DFT results

LAK predicts that K2Ca2AsBi (P4mm) has a formation energy per atom of -0.82 eV atom⁻¹.
DFT-PBE gives InAl3O6 (Cm) a formation energy per atom of -2.57 eV atom⁻¹.
PBE+D3(BJ) predicts that SnMo3S8 (Imm2) has a formation energy per atom of -0.66 eV atom⁻¹.
SevenNet-0+D3(BJ) (machine-learned potential) predicts that InGaTe2 (P-6m2) has a formation energy per atom of -0.29 eV atom⁻¹.
PET-OMat-S (machine-learned potential) predicts that Ge5SiN8 (F-43m) has a formation energy per atom of -0.12 eV atom⁻¹.
PBE+D4 predicts that Au4N3Cl3 (C2) has a formation energy per atom of 0.74 eV atom⁻¹.
DFT-PBE gives Si5C4Ge (Cm) a formation energy per atom of 0.18 eV atom⁻¹.
DFT (LDA) predicts that Sc4InGaN6 (Pm) (remark: doubtful: it includes the strain energy of another functional's geometry) has a formation energy per atom of -1.79 eV atom⁻¹.